r2SCAN+rVV10 run on hydroxylated monoclinic HfO2(-111), with 2.3 terminal OH and 2.3 bridging OH per nm², surface O atom (bonded to 2 Hf, and to Al of the adsorbate; 0.7 Å below the adsorbate-free surface's top heavy atom) beside the adsorbed product of the step O-AlMe(OiPr)* + H2O → O-Al(OH)(OiPr)* + CH4 (earlier: AlMe2(OiPr) monomer binds at O-H and loses Me as CH4), coverage 0.76 per nm² (remark: the product may have lower forms) finished: shortest bond length O-Hf = 2.02 Å, longest bond length O-Hf = 2.18 Å, bond length O-Al (to the adsorbate) = 1.73 Å
r2SCAN ΔSCF on r2SCAN+rVV10 geometries run on clean NiSi(010) (Pnma setting, b the shortest axis), C atom (bonded to 3 H and C; one of 2 alike) of intact adsorbed acetylacetone (enol), at a coverage of 0.89/nm² (remark: not checked against measurements; the thin slab distorts; the surface is metastable, as it has a lower form) finished: core-level C 1s binding-energy shift (relative to C bonded to 3 H and C in gaseous Hacac, a mean over 2 such atoms, after adding the adsorbate-free surface's work function) = -1.20 eV, initial-state part of the C 1s shift (relative to C bonded to 3 H and C in gaseous Hacac, a mean over 2 such atoms, after adding the adsorbate-free surface's work function) = 0.82 eV, final-state (screening) part of the C 1s shift (relative to C bonded to 3 H and C in gaseous Hacac, a mean over 2 such atoms, after adding the adsorbate-free surface's work function) = -2.02 eV
HSE06 run on C vacancy near the SiO2/4H-SiC(11-20) interface, 6.9 Å past interface 1 into 4H-SiC, position bonded to 4 silicon atoms (remark: one site in one model; this method missed its lab check) finished: isotropic Si-29 hyperfine coupling of the atom with the most spin (charge state +1) = -118.4 MHz
LAK on r2SCAN geometries run on amorphous mixed oxide of indium, gallium and zinc in the atomic proportions 5:1:6, Zn atom (bonded to 5 O at 1.94 to 2.33 Å), pristine structure from quench run 5 (remark: such values missed their lab check; a learned potential made the glass) finished: quadrupole coupling C_Q of ⁶⁷Zn = -23.4 MHz